Simulation summary

bare Mo(110), tetrakis(dimethylamido)hafnium adsorbed on a full inhibitor layer of ethanol (bound by EtOH → C2H5O* + ½ H2; 5.9 per nm²), 1.54 nm² cell by transition-state theory on optB88-vdW//r2SCAN+rVV10 (remark: not checked against measurements; with estimated vibrations) => 150 °C rate constant for desorption as the intact molecule, as log10(k/s⁻¹) 10.1, 250 °C rate constant for desorption as the intact molecule, as log10(k/s⁻¹) 11.8, 350 °C rate constant for desorption as the intact molecule, as log10(k/s⁻¹) 13.0